Calculated properties

Ga<sub>7</sub>AlAs<sub>8</sub> (gallium aluminum arsenide) [F-43m, #216], tungsten at the gallium position, ordered compound, not a random alloy, Wyckoff site 4a, 4 × As at d<sub>avg</sub> = 2.46 Å by HSE06 -> shortest W–As bond length, q = 0 2.47 Å, displacement of W from the lattice site in charge state 0 0.09 Å, shortest W–As bond length, q = -1 2.42 Å, displacement of W from the lattice site in charge state -1 0.04 Å